- Li2SbNbO6 (space group R-3), +1% uniaxial strain along [11-20]: DFT (PBE) (remark: doubtful) harmonic average of the effective mass of holes over crystal directions 2.340 m_0
- Hf2ZrS3Se3 (space group P3m1), -0.75% (0001) biaxial strain: r2SCAN+D3(BJ) harmonic average of the effective mass of holes over crystal directions 0.273 m_0, E(ε) − E(0) 1.365 meV per atom, mean in-plane stress (negative in compression) -1.195 GPa
- KCs3BrICl2 (space group P4/mmm), shear strain of +3% between the [001] and [100] directions: DFT (PBEsol) (remark: doubtful) harmonic average of the effective mass of holes over crystal directions 1.022 m_0
- BaPbZr2O6 (space group Pmm2): DFT (PBE) (remark: doubtful) harmonic average of the effective mass of holes over crystal directions 1.741 m_0
- ordered Sc0.5In0.5N (space group R-3m): DFT (PBE) harmonic average of the effective mass of holes over crystal directions 0.412 m_0, polycrystalline shear modulus in the Voigt-Reuss-Hill approximation 101.1 GPa, Young's modulus E in the Hill approximation 255.0 GPa, C11 356.3 GPa, C12 102.3 GPa
- BaSrZr2O6 (space group Imm2), P = 20 GPa: r2SCAN meta-GGA (remark: doubtful) harmonic average of the effective mass of holes over crystal directions 5.496 m_0
- beta-quartz SiO2: DFT (PBE) (remark: doubtful) harmonic average of the effective mass of holes over crystal directions 2.873 m_0
- KCa4AsO3 (space group P-6m2): mBJ (remark: doubtful) harmonic average of the effective mass of holes over crystal directions 3.402 m_0
- KNbO3 (space group P4mm), [110] axis strained by -2.25%, remaining dimensions unchanged: r2SCAN+D3(BJ)-ATM (remark: doubtful) harmonic average of the effective mass of holes over crystal directions 1.461 m_0
- ordered W0.75Mo0.25Se2 (space group Imm2), ε_biax = -4.5% in the (010) plane, all other strains zero: PBE+D3(BJ) harmonic average of the effective mass of holes over crystal directions 0.579 m_0, E(ε) − E(0) 66.13 meV per atom, mean in-plane stress (negative in compression) -13.00 GPa
- Pb2ZrTiO6 (space group R3m): WC harmonic average of the effective mass of holes over crystal directions 0.543 m_0
- InGa5P6 (space group P3m1), shear strain of +3.6% between the [1-100] and [11-20] directions: r2SCAN meta-GGA harmonic average of the effective mass of holes over crystal directions 0.341 m_0, E(ε) − E(0) 4.517 meV per atom, shear stress τ 1.886 GPa
- ordered Ge0.5Si2.5N4 (space group Pm): GFN1-xTB (tight binding) harmonic average of the effective mass of holes over crystal directions 1.834 m_0
- BaPbHf2O6 (space group P4/mmm), -0.8% (001) biaxial strain: DFT (PBEsol) (remark: doubtful) harmonic average of the effective mass of holes over crystal directions 1.488 m_0
- Ruddlesden-Popper Sr2ZrO4 (space group I4/mmm): DFT-LDA harmonic average of the effective mass of holes over crystal directions 1.436 m_0
- ordered GeS0.5Se0.5 (space group Pmn21): DFT (PBEsol) harmonic average of the effective mass of holes over crystal directions 0.368 m_0
- monoclinic HfO2 (space group P21/c): GLLB-SC (remark: doubtful) harmonic average of the effective mass of holes over crystal directions 3.584 m_0
- rhombohedral Al4C3 (space group R-3m), +1.6% (0001) biaxial strain: GLLB-SC harmonic average of the effective mass of holes over crystal directions 0.749 m_0
- InGaAl2O6 (space group Cm), under uniaxial strain of +0.5% in the [100] direction: DFT (PBE) (remark: doubtful) harmonic average of the effective mass of holes over crystal directions 3.797 m_0
- KScBr4 (space group Cmmm), shear strain of +3% between the [001] and [100] directions: DFT (PBE) harmonic average of the effective mass of holes over crystal directions 2.661 m_0, E(ε) − E(0) 1.629 meV per atom, shear stress τ 0.471 GPa
- K2NiF4-type Ca2SiO4, ε_biax = +2% in the (110) plane, all other strains zero: DFT (PBEsol) (remark: doubtful) harmonic average of the effective mass of holes over crystal directions 1.079 m_0
- PbSi2N4 (space group Pm), P = 10 GPa: GFN1-xTB (tight binding) (remark: doubtful) harmonic average of the effective mass of holes over crystal directions 2.624 m_0
- beta-Si3N4, [0001] axis strained by -1.5%, remaining dimensions unchanged: DFT-LDA harmonic average of the effective mass of holes over crystal directions 0.992 m_0
- RbCdBr3 (space group P63mc): DFT (PBEsol) (remark: doubtful) harmonic average of the effective mass of holes over crystal directions 0.855 m_0